Calculated properties

Formula; System; Theory; Remark; Log10 of the zero-point-corrected reverse rate per second (at 125 °C); Log10 of the zero-point-corrected reverse rate per second (at 400 °C)
Si₄O₅N₂ layer on Si(001); Si dangling bond (backed by three Si, a centre of the Pb family) near the interface, 0.9 Å into the Si from interface 1, total charge +1, reaction: Si-H → bare Si + H in a nearby bond; HSE06 + transition-state theory with a kT/h prefactor; "one path at one site in one model; the products have a lower arrangement; this method missed its lab check"; 8.2; 10.3
O-vacancy defect near the interface of an amorphous SiO₂ film on amorphous InGaZnO₄; 5.9 Å into the amorphous SiO2 from interface 2, total charge 0, reaction: Si-Si + HF → Si-F + H-Si; HISS + transition-state theory with a kT/h prefactor; "one path at one site in one model; not checked against measurements"; -14.1; -2.8
silicon dangling bond with back bonds to two oxygen atoms and one silicon atom near the interface of SiO₂ with Si₀.₇₅Ge₀.₂₅(110) strained to match the silicon lattice; 1.4 Å into the amorphous SiO2 from interface 1, total charge 0, reaction: Si-H + H2O → Si-OH + H2; HSE06 + transition-state theory with a kT/h prefactor; "one path at one site in one model; the products have a lower arrangement; not checked against measurements"; -9.1; 0.1
Ga dangling bond with two As and one O back-bond near the Al₂O₃/cation-terminated In₀.₅Ga₀.₅As(001) interface; 0.5 Å into the In0.5Ga0.5As from interface 2, the lower cation-terminated (001) face of In0.5Ga0.5As against Al2O3, total charge 0, reaction: Ga-H → bare Ga + H in a nearby bond; r2SCAN + transition-state theory with a kT/h prefactor; "one path at one site in one model; the bonds that change differ from those named; the products have a lower arrangement; not checked against measurements"; 10.8; 11.9
normal O site near the interface of an amorphous Al₂O₃ film on amorphous InGaZn₄O₇; 1.9 Å into the amorphous Al2O3 from interface 1, total charge +1, reaction: O-H → H on another O, sought towards the channel's middle; r2SCAN + transition-state theory with a kT/h prefactor; "one path at one site in one model; the products have a lower arrangement; not checked against measurements"; 5.8; 8.9
O-vacancy defect near the interface of an amorphous Al₂O₃ film on amorphous InGa₃Zn₂O₈; 0.7 Å into the amorphous Al2O3 from interface 1, total charge 0, reaction: the O vacancy + H2 → 2 H on its cations; r2SCAN+rVV10 + transition-state theory with a kT/h prefactor; "one path at one site in one model; not checked against measurements"; -13.0; -2.2
SiO₂ layer on Si(001); Si dangling bond (backed by three Si, a model of the Pb1 centre) near the interface, 0.6 Å into the Si from interface 2, total charge 0, reaction: Si-H + H2O → Si-OH + H2; HISS + transition-state theory with a kT/h prefactor; "one path at one site in one model; the products have a lower arrangement; not checked against measurements"; -7.8; 0.9
O-vacancy defect near the interface of an amorphous Al₂O₃ film on amorphous In₃GaZn₂O₈; 1.3 Å into the amorphous Al2O3 from interface 1, total charge +1, reaction: H in the O vacancy → the vacancy + H on a nearby anion; HSE06 + transition-state theory with a kT/h prefactor; "one path at one site in one model; an end point may not be fully relaxed; not checked against measurements"; 0.7; 5.9